formula & space group & case & functional & remark & result \\
\hline
TaN & P-6m2 & WC-type structure, in biaxial tension in (0001), equal strains in the plane, free along its normal & RPBE & - & average in-plane true stress at 12% biaxial strain 53.5 GPa; average in-plane true stress at 14% biaxial strain 56.8 GPa \\
Ta & Im-3m & in biaxial tension in (110), equal strains in the plane, free along its normal & r2SCAN & - & average in-plane true stress at 0.8% biaxial strain 2.15 GPa; average in-plane true stress at 2% biaxial strain 5.11 GPa; average in-plane true stress at 4% biaxial strain 8.23 GPa; average in-plane true stress at 6% biaxial strain 10.5 GPa \\
Al2O3 & R-3c & corundum-type structure, in biaxial tension in (10-10), equal strains in the plane, free along its normal & r2SCAN & - & average in-plane true stress at 0.8% biaxial strain 4.22 GPa; average in-plane true stress at 2% biaxial strain 10.2 GPa; average in-plane true stress at 4% biaxial strain 18.9 GPa; average in-plane true stress at 6% biaxial strain 26.1 GPa; average in-plane true stress at 8% biaxial strain 31.8 GPa \\
SiC & P6_3mc & 4H polytype, in biaxial tension in (11-20), equal strains in the plane, free along its normal & r2SCAN & - & average in-plane true stress at 0.8% biaxial strain 4.51 GPa; average in-plane true stress at 2% biaxial strain 10.9 GPa; average in-plane true stress at 4% biaxial strain 20.3 GPa; average in-plane true stress at 6% biaxial strain 28.3 GPa; average in-plane true stress at 8% biaxial strain 34.7 GPa; average in-plane true stress at 10% biaxial strain 39.8 GPa \\
Mo & Im-3m & in biaxial tension in (111), equal strains in the plane, free along its normal & PBEsol & past the first instability in r2SCAN & average in-plane true stress at 18% biaxial strain 40.4 GPa; average in-plane true stress at 20% biaxial strain 40.6 GPa; average in-plane true stress at 22% biaxial strain 40.6 GPa; average in-plane true stress at 24% biaxial strain 40.0 GPa; average in-plane true stress at 26% biaxial strain 39.2 GPa \\
NiSi & Pnma & MnP-type structure, axes b < a < c, in biaxial tension in (100), equal strains in the plane, free along its normal & PBEsol & not well converged with the k-mesh, so an early peak may not be real & average in-plane true stress at 7.2% biaxial strain 13.3 GPa; average in-plane true stress at 7.4% biaxial strain 13.3 GPa; average in-plane true stress at 7.7% biaxial strain 13.0 GPa; average in-plane true stress at 8% biaxial strain 12.3 GPa \\
Ga2O3 & C2/m & β-gallia-type structure, axes b < c < a, β = 104°, in biaxial tension in (100), equal strains in the plane, free along its normal & RPBE & past the first instability in r2SCAN & average in-plane true stress at 6.8% biaxial strain 9.83 GPa; average in-plane true stress at 7.4% biaxial strain 9.77 GPa; average in-plane true stress at 8% biaxial strain 9.09 GPa \\
SiO2 & P3_121 & α-quartz structure, in biaxial tension in (11-20), equal strains in the plane, free along its normal & RPBE & - & average in-plane true stress at 20% biaxial strain 33.8 GPa; average in-plane true stress at 22% biaxial strain 35.5 GPa \\
C & Fd-3m & in biaxial tension in (100), equal strains in the plane, free along its normal & PBEsol & - & average in-plane true stress at 0.8% biaxial strain 9.12 GPa; average in-plane true stress at 2% biaxial strain 21.8 GPa; average in-plane true stress at 4% biaxial strain 40.5 GPa; average in-plane true stress at 6% biaxial strain 56.4 GPa; average in-plane true stress at 8% biaxial strain 69.9 GPa; average in-plane true stress at 10% biaxial strain 81.1 GPa \\
Rh & Fm-3m & in biaxial tension in (100), equal strains in the plane, free along its normal & r2SCAN & run without spin, though a magnetic state lies lower at the highest stress & average in-plane true stress at 0.8% biaxial strain 3.63 GPa; average in-plane true stress at 2% biaxial strain 8.47 GPa; average in-plane true stress at 4% biaxial strain 14.9 GPa; average in-plane true stress at 6% biaxial strain 19.8 GPa \\
AlN & P63mc & wurtzite structure, in biaxial tension in (10-10), equal strains in the plane, free along its normal & r2SCAN & - & average in-plane true stress at 12% biaxial strain 36.6 GPa; average in-plane true stress at 14% biaxial strain 39.3 GPa; average in-plane true stress at 16% biaxial strain 40.6 GPa; average in-plane true stress at 18% biaxial strain 40.6 GPa; average in-plane true stress at 20% biaxial strain 36.5 GPa \\
Ru & P6_3/mmc & in biaxial tension in (0001), equal strains in the plane, free along its normal & RPBE & - & average in-plane true stress at 0.8% biaxial strain 4.71 GPa; average in-plane true stress at 2% biaxial strain 11.0 GPa; average in-plane true stress at 4% biaxial strain 19.4 GPa; average in-plane true stress at 6% biaxial strain 25.4 GPa; average in-plane true stress at 8% biaxial strain 29.4 GPa; average in-plane true stress at 10% biaxial strain 31.7 GPa \\
RuAl & Pm-3m & in biaxial tension in (110), equal strains in the plane, free along its normal & r2SCAN & run without spin, though a magnetic state lies lower at the highest stress; past the first instability in r2SCAN & average in-plane true stress at 8% biaxial strain 22.2 GPa; average in-plane true stress at 10% biaxial strain 24.0 GPa; average in-plane true stress at 11.1% biaxial strain 24.2 GPa; average in-plane true stress at 12% biaxial strain 24.1 GPa; average in-plane true stress at 13% biaxial strain 23.5 GPa; average in-plane true stress at 14% biaxial strain 21.9 GPa \\
WSi2 & I4/mmm & C11b structure, in biaxial tension in (110), equal strains in the plane, free along its normal & RPBE & - & average in-plane true stress at 0.8% biaxial strain 4.19 GPa; average in-plane true stress at 2% biaxial strain 9.77 GPa; average in-plane true stress at 4% biaxial strain 17.3 GPa; average in-plane true stress at 6% biaxial strain 23.0 GPa; average in-plane true stress at 8% biaxial strain 27.2 GPa \\
HfO2 & P21/c & baddeleyite structure, axes a < b < c, β = 100°, in biaxial tension in (010), equal strains in the plane, free along its normal & PBEsol & past the first instability in r2SCAN & average in-plane true stress at 5% biaxial strain 14.3 GPa; average in-plane true stress at 6% biaxial strain 15.7 GPa; average in-plane true stress at 6.6% biaxial strain 15.9 GPa; average in-plane true stress at 7% biaxial strain 15.9 GPa; average in-plane true stress at 7.5% biaxial strain 15.4 GPa; average in-plane true stress at 8% biaxial strain 14.5 GPa \\
GaAs & F-43m & in biaxial tension in (111), equal strains in the plane, free along its normal & r2SCAN & - & average in-plane true stress at 0.8% biaxial strain 1.32 GPa; average in-plane true stress at 2% biaxial strain 3.14 GPa; average in-plane true stress at 4% biaxial strain 5.75 GPa; average in-plane true stress at 6% biaxial strain 7.81 GPa; average in-plane true stress at 8% biaxial strain 9.44 GPa; average in-plane true stress at 10% biaxial strain 10.7 GPa \\